strontium technetium oxide (SrTcO₃) (space group C2/m), (100) surface, 18.2 Å thin film
functional: r2SCAN+D3(BJ)-ATM
computed lowest direct bandgap: 0.518 eV

BeCdSe2 (space group Pmc21)
functional: HSE12s
computed lowest direct bandgap: 2.582 eV

LiC₂HO₂ (space group P1̄)
functional: GGA-PBEsol
computed lowest direct bandgap: 3.249 eV

RhSeI (space group P2₁/m), 2D sheet, 2-layer slab
functional: r2SCAN meta-GGA
computed lowest direct bandgap: 1.298 eV

Ga₂Al₂BAs₅ (space group R3m), (112̄0) surface, 3.9 Å thin film
functional: WC
computed lowest direct bandgap: 1.776 eV

K2CuIrH6 (space group P-3m1), (11-20) surface, 5.6 Å film
functional: HSEsol
computed lowest direct bandgap: 3.380 eV

magnesium mercury selenide (MgHgSe₂) (space group Cm), (010) surface, 6.4 Å thin film
functional: HSE06 hybrid DFT
computed lowest direct bandgap: 2.403 eV

PtS2Cl2 (space group C2/m), sheet, 1 layer
functional: HSE06+D3
computed lowest direct bandgap: 1.389 eV

Sr₂YSbO₆ (space group R3̄)
functional: vdW-DF2
computed lowest direct bandgap: 4.221 eV

calcium oxide (CaO₃), (010)-oriented film, around 9 Å in thickness
functional: HSE06 hybrid DFT
computed lowest direct bandgap: 4.754 eV

barium zinc selenide (BaZnSe₂) (space group Pnma), (001) surface, 15.2 Å thin film
functional: HSE06 hybrid DFT
computed lowest direct bandgap: 2.625 eV

tin zinc oxide (SnZnO₂) (space group P1̄)
functional: GGA-PBEsol
computed lowest direct bandgap: 1.698 eV

Li₂RaGeSe₄ (space group I4̄2m), (100) surface, 3.5 Å thin film
functional: N12-SX
computed lowest direct bandgap: 2.667 eV

Hf3S2SeTe3 (space group R3), sheet, 4 layers
functional: r2SCAN meta-GGA
remark: doubtful: the gap is so narrow that the bands may be crossed or inverted
computed lowest direct bandgap: 0.856 eV

niobium oxide arsenate (space group P4/n), (100) surface, 13.2 Å thin film
functional: HSE06 hybrid DFT
computed lowest direct bandgap: 4.281 eV

Te₂As₂S (space group P1̄), 2D sheet, layer count 1
functional: HSE06+D3(BJ)
computed lowest direct bandgap: 0.961 eV

InAlBP₃ (space group Pmn2₁), (110) surface, 10.5 Å thin film
functional: r2SCAN+SOC
computed lowest direct bandgap: 0.818 eV

magnesium mercury zinc telluride (Mg₂HgZn₂Te₅) (space group Imm2), (100) surface, 6.7 Å thin film
functional: r2SCAN+rVV10
computed lowest direct bandgap: 2.118 eV

TaSe₂H (space group R3m)
functional: HSE06+D3
computed lowest direct bandgap: 2.765 eV

magnesium zinc telluride (MgZnTe₂) (space group I4̄2d), (110) surface, 20.0 Å thin film
functional: HSE06 hybrid DFT
computed lowest direct bandgap: 2.849 eV

CdIn₄Sb₄S (space group R3m), (112̄0) surface, 9.1 Å thin film
functional: r2SCAN meta-GGA
computed lowest direct bandgap: 1.213 eV

BaCaSn intermetallic, (001)-oriented film, thickness ≈ 10 Å, Sr substituted for the outermost Ba
functional: HSE06 hybrid DFT
computed lowest direct bandgap: 0.734 eV

Li₂YO₆I (space group R3̄), (112̄0) surface, 10.3 Å thin film
functional: HISS
computed lowest direct bandgap: 3.930 eV

sodium aurate (space group Cmcm), (100) surface, 5.4 Å thin film
functional: HSE06 hybrid DFT
computed lowest direct bandgap: 2.764 eV